RPBE run on Au₂GeP₃ [Pc], (100)-oriented surface, slab: large finished: adsorption energy of H by RPBE = -0.37 eV, adsorption energy of Cl by RPBE = -1.04 eV, adsorption energy of H less that of Cl by RPBE = 0.66 eV
RPBE run on S₂Sc₅Se₆ [P2₁], (010)-oriented surface finished: adsorption energy of H by RPBE = 0.26 eV
RPBE run on bcc Mo, (110)-oriented surface finished: adsorption energy of H by RPBE = -0.61 eV, adsorption energy of N by RPBE = -1.49 eV, adsorption energy of H less that of N by RPBE = 0.88 eV
RPBE run on AsPd₈S [P4̄] finished: adsorption energy of H by RPBE = -0.27 eV
RPBE run on PrCo2P2 [I4/mmm], (001) surface finished: adsorption energy of H by RPBE = -0.48 eV, adsorption energy of N by RPBE = -0.36 eV, adsorption energy of H less that of N by RPBE = -0.13 eV
RPBE run on CsN₄Ni₂₀ [Cmmm], (010)-oriented surface finished: adsorption energy of H by RPBE = 0.12 eV
RPBE run on Cu₁₅Y₂ [R3̄m], (0001)-oriented surface, slab: large finished: adsorption energy of H by RPBE = 0.10 eV, adsorption energy of S by RPBE = -0.78 eV, adsorption energy of H less that of S by RPBE = 0.88 eV
RPBE run on L12 GeNi₃, (111)-oriented surface finished: adsorption energy of H by RPBE = -0.77 eV
RPBE run on L21 MnNi₂Sn, (110)-oriented surface, slab: large finished: adsorption energy of H by RPBE = -0.45 eV, adsorption energy of CH3 by RPBE = 1.04 eV, adsorption energy of H less that of CH3 by RPBE = -1.49 eV
RPBE run on Ag₂CrMnSe₄ [R3m], (011̄8)-oriented surface, slab: large finished: adsorption energy of H by RPBE = 0.51 eV, adsorption energy of CO by RPBE = -0.63 eV, adsorption energy of H less that of CO by RPBE = 1.14 eV
RPBE run on NiPt₂Sb₂Sn [P6₃/mmc], (101̄0)-oriented surface finished: adsorption energy of H by RPBE = -0.18 eV, adsorption energy of S by RPBE = -0.22 eV, adsorption energy of H less that of S by RPBE = 0.05 eV
RPBE run on N₅Sc₄Zr [I4/m], slab: large finished: adsorption energy of H by RPBE = 0.43 eV
RPBE run on NbP₂ [C2/m], slab: large (remark: −0.06 eV on another face) finished: adsorption energy of H by RPBE = -0.47 eV
RPBE run on SrZrO3 [Pnma], (100) surface finished: adsorption energy of H by RPBE = 1.06 eV
RPBE run on As₇Fe₆GeMn₂ [Pm], (101̄)-oriented surface, slab: large finished: adsorption energy of H by RPBE = -0.31 eV, adsorption energy of S by RPBE = -0.85 eV, adsorption energy of H less that of S by RPBE = 0.54 eV
RPBE run on Ag₂SeTe₂ [R3̄m] (remark: +0.05 eV and −0.02 eV on other faces) finished: adsorption energy of H by RPBE = -0.55 eV